Computed values

crystal, symmetry, method, result
InAl2P2As, Imm2, PET-OMAD-S (machine-learned potential), arithmetic mean of the Voigt and Reuss shear moduli 35.03 GPa; VRH Young's modulus 90.31 GPa; Poisson's ratio (Voigt–Reuss–Hill average) 0.289; Vickers hardness (empirical model) 5.290 GPa; polycrystalline P-wave velocity 5.631 km/s; shear sound speed (polycrystalline) 3.067 km/s
Hg4SSe2Te, Pmm2, PBEsol, arithmetic mean of the Voigt and Reuss shear moduli 13.42 GPa; VRH Young's modulus 36.99 GPa; Poisson's ratio (Voigt–Reuss–Hill average) 0.378; polycrystalline P-wave velocity 2.936 km/s; shear sound speed (polycrystalline) 1.300 km/s; Debye temperature derived from elastic moduli 141.7 K